DFT results

At the r2SCAN level, neutral S_{Te} in MoSTe in P-6m2 (relative to the pure elements, supercell of 54 atoms) (remark: doubtful: it includes the strain energy of another functional's geometry) shows a formation enthalpy of -1.5 eV.
According to HSE06, a neutral C interstitial in Hf4Mn in I4/m (25-atom cell, Hf-rich) (remark: doubtful: it includes the strain energy of another functional's geometry) has a formation enthalpy of -1.4 eV.
At the PBEsol level, neutral Va_{Al} (site 5 of 7) in CoAl3 in P-1 (Co-rich case, periodic cell with 32 atoms) shows a formation enthalpy of 0.9 eV.
At the r2SCAN level, a neutral Ca vacancy (8-fold site) in Ca3Ga3Si in P-1 (28-atom cell, from the pure elements) shows a formation enthalpy of 2.3 eV.
At the AM05 level, a neutral Al-on-Ga antisite (site 1 of 2) in In4Ga2AlP7 in R3m (42-atom cell, from the pure elements) (remark: doubtful: it includes the strain energy of another functional's geometry) shows a formation enthalpy of -0.3 eV.
At the r2SCAN+SOC level, a neutral Au vacancy (site 1 of 4) in Au8Cu4Bi in C2/m (26-atom cell, from the pure elements) (remark: doubtful: it includes the strain energy of another functional's geometry) shows a formation enthalpy of 0.4 eV.
According to optB88-vdW, a neutral vanadium antisite on the Ti site in TiNbV4 in F-43m (relative to the pure elements, supercell of 24 atoms) has a formation enthalpy of 0.3 eV.
At the PBEsol level, neutral Va_{La} in LaZnF5 in C2/c (relative to the pure elements, supercell of 28 atoms) shows a formation enthalpy of 17.7 eV.
At the MS-PBEl level, a neutral Al-on-In antisite (site 1 of 3) in In3Ga3AlSb7 in P1 (28-atom cell, from the pure elements) (remark: doubtful: it includes the strain energy of another functional's geometry) shows a formation enthalpy of -0.2 eV.
According to MS-PBEl, neutral C_{i} in W2Si in I4/mcm (Si-rich case, periodic cell with 24 atoms) (remark: doubtful: it includes the strain energy of another functional's geometry) has a formation enthalpy of 3.0 eV.
At the HSE06 level, neutral Va_{Si} in Zr2MoSi2 in P4/mbm (relative to the pure elements, supercell of 30 atoms) (remark: doubtful: it includes the strain energy of another functional's geometry) shows a formation enthalpy of 3.9 eV.
According to PBEsol, a neutral Nb vacancy in Nb2RhAl3 in P63/mmc (36-atom cell, from the pure elements) has a formation enthalpy of 3.6 eV.
According to HSE06, neutral Va_{O} (6-fold site) in Ca6GeO8 in Fm-3m (relative to the pure elements, supercell of 30 atoms) (remark: doubtful: it includes the strain energy of another functional's geometry) has a formation enthalpy of 7.1 eV.
According to AM05, a neutral H interstitial in V2Pd in Fd-3m (24-atom cell, V-rich) (remark: doubtful: it includes the strain energy of another functional's geometry) has a formation enthalpy of 0.0 eV.
At the PBEsol level, neutral Va_{Al} (next to 9 Al and 3 Cu) in MoCuAl10 in P-1 (relative to the pure elements, supercell of 36 atoms) shows a formation enthalpy of 0.3 eV.
At the PET-OMat-S (machine-learned potential) level, neutral Va_{Ru} in Zr5Ru in P4/mmm (Zr-rich case, periodic cell with 24 atoms) shows a formation enthalpy of 0.7 eV.